Computed values

crystal  case  functional  remark  core-level Ir 4f7/2 binding energy (from the Fermi level, calibrated to one measured line) [eV]  core-level Ir 4f7/2 binding-energy shift (relative to the substrate's own line) [eV]  initial-state part of the Ir 4f7/2 shift (relative to the substrate's own line) [eV]  final-state (screening) part of the Ir 4f7/2 shift (relative to the substrate's own line) [eV]
Ir(111) (clean surface)  surface Ir atom (bonded to 9 Ir, and to C of the adsorbate; 0.1 Å above the adsorbate-free surface's top heavy atom) beside the adsorbed product of the step NMe2* → NMe* + CH3* (earlier: NMe2 is adsorbed alone), at a coverage of 0.98/nm²  r2SCAN ΔSCF on r2SCAN+rVV10 geometries  its lab check passed, but had no case like this; the product may have lower forms  60.44  -0.37  -0.49  0.12